compound; system; theory; remark; ¹⁷O C_Q [MHz]
non-crystalline Ga2O3; "O atom (bonded to 3 Ga; 2.39 Å from the defect) at interstitial H (charge -1; as H on metal; nearest metals Ga at 1.7 Å, Ga at 1.9 Å, Ga at 2.8 Å, Ga at 3.2 Å and Ga at 3.3 Å)"; LAK on r²SCAN geometries; "such values missed their lab check; a learned potential made the glass; usually not the lowest form at this charge"; 3.70